First-principles data

Crystal; Space group; Method; Result
orthorhombic Zr₃Zn₅; Cmmm; r2SCAN meta-GGA; N(E_F) 0.38 per eV per atom
monoclinic Rb₅KI₆; C2/m; r2SCAN shifted to the HSE06 gap + SOC; "photon energy hν at the 1 per micron onset of direct absorption 4.71 eV; calculated E_onset − E_g 0.09 eV; photon energy hν at the 10 per micron onset of direct absorption 5.60 eV; α_dir(589 nm) 0.00 per μm; theoretical maximum power conversion efficiency of a 0.5 μm thick solar cell from direct absorption 0.0 %"
monoclinic La₂AlVO₆; P2₁/c; r2SCAN+U shifted to the HSE06 gap; "photon energy hν at the 1 per micron onset of direct absorption 4.62 eV; calculated E_onset − E_g 1.85 eV; photon energy hν at the 10 per micron onset of direct absorption 4.87 eV; α_dir(589 nm) 0.00 per μm; theoretical maximum power conversion efficiency of a 0.5 μm thick solar cell from direct absorption 2.1 %"
tetragonal LaPd₂Pt; P4/mmm; r2SCAN meta-GGA; "abs. cross section per particle volume (small sphere in water, 400–700 nm) 9.7 μm²/μm³; abs. cross section per particle volume (small sphere in water, 700–1350 nm) 5.1 μm²/μm³"
trigonal AlGeO₃; P3̄1m; r2SCAN shifted to the HSE06 gap; "long-wavelength refractive index 1.78; ε_∞ 3.18; index of refraction n for 589 nm light 1.81; Δn(λ → ∞) 0.042; Δn at 589 nm 0.054; Abbe value 43"
monoclinic Sr₃Ag₂As₄; C2/m; r2SCAN+rVV10; "mean atoms-in-molecules (AIM) charge on Sr 1.44 e; mean atoms-in-molecules (AIM) charge on Ag -0.26 e; mean atoms-in-molecules (AIM) charge on As -0.95 e"
monoclinic Li₃MnAsO₆; C2; HSE06 hybrid DFT; calculated E_g (direct) 4.45 eV
Ti3Zn2Al2; Immm; r2SCAN meta-GGA; maximum ρλ over the transport axes 30.7 ×10⁻¹⁶ Ω m²